First-principles data

hexagonal Ni2In (P63/mmc), at 8 GPa by BLYP (remark: doubtful: the average over energy may be far from the value at the Fermi level itself, and can even change the other way) => electronic DOS in a window of about ±0.2 eV centered on the Fermi energy 0.600 states/eV per atom
Zn2AsBr (P3m1, No. 156), under biaxial strain of -1.5% in the (11-20) plane by DFT (LDA) => E(ε) − E(0) 1.956 meV/atom, direction-averaged in-plane stress σ_ip (positive for tension) -0.860 GPa
Mg2STe (P3m1, No. 156), under biaxial strain of -1% in the (11-20) plane by MACE-MPA-0+D3(BJ) (machine-learned potential) => lowest optical-branch frequency at the BZ center (negative for an imaginary mode) 55.74 cm^-1
CuPt-ordered AlGaAs2 (R3m) by MACE-MPA-0 (machine-learned potential) => bulk modulus B_0 74 GPa
FeYO3 (R-3c, No. 167), in the unit cell of YCoO3 by DFT (LDA) => net magnetization 0.20 μ_B/atom
GaMg4Sb (R-3m, No. 166) by PET-MAD-S 1.6 (machine-learned potential) => atomic volume 24.0 A^3/atom
Ga2AlP3 (I-4m2), +1.5% biaxial strain in the (001) plane by DFT-PBEsol => (001) out-of-plane strain -1.430 %
GaB5P6 (Cm) by PET-OMAD-S (machine-learned potential) => formation energy per atom -0.31 eV atom⁻¹
NbLi3S4 (P-43m, No. 215), under biaxial strain of +0.75% in the (001) plane by PET-OMat-S (machine-learned potential) (remark: without LO-TO splitting) => highest-frequency Γ mode without LO–TO splitting 469 cm^-1
NiSrBaO3 (Imm2, No. 44), external pressure of 3 GPa by DFT-PBE => net magnetization 0.02 μ_B/atom
HgCdBr2I2 (P-4m2, No. 115) by PET-OMAD-S+D3(BJ) (machine-learned potential) => formation energy per atom -0.74 eV atom⁻¹
Hf9Mn4Fe (P63/mmc) by DFT-PBE => formation energy per atom -0.12 eV atom⁻¹